formula, space group, method, result
RbHTe, "Amm2, no. 38", r2SCAN+rVV10 shifted to the HSE06 gap, a-axis refractive index at 589 nm 3.19; real part of the refractive index for E ∥ b at 589 nm 1.95; refractive index at 589 nm for light polarized along c 1.92
Na2BeF4, P21/c, r2SCAN meta-GGA, ∂E_g/∂p 108 meV/GPa; calculated hydrostatic deformation potential of the gap (dE_g/dlnV) -4.46 eV; calculated rate of change of the minimum vertical gap with the natural logarithm of volume -4.46 eV; modulus of hydrostatic compression 41.4 GPa
AlBi3S6, "Cmc21, no. 36", r2SCAN+rVV10, m_e* along a 0.31 mₑ; effective mass of electrons along the crystallographic b axis 0.38 mₑ; electron effective mass along the c axis 1.0 mₑ
MnNbP, "P-62m, no. 189", r2SCAN meta-GGA, "CIE 1976 lightness 79; CIELAB a* 1; CIELAB b* (+ yellow, − blue) 3; CIELAB chroma C* 3"
V3Ta2B6, "Cmmm, no. 65", r2SCAN meta-GGA, R(450 nm) 48 %; R(550 nm) 51 %; R(633 nm) 54 %; R(650 nm) 55 %
Sc4Cr2Al3C3, C2/c, r2SCAN meta-GGA, N(E_F) 0.35 per eV per atom
Bi4Au3Y3, "I-43d, no. 220", r2SCAN+rVV10, Bi 6p orbital occupancy per atom 3.7; barycentre of the filled part of the Bi 6p band referenced to the valence band edge E_v -2.65 eV
InZnLaSe3, "Cmcm, no. 63", HSE06 hybrid DFT, calculated band gap 2.1 eV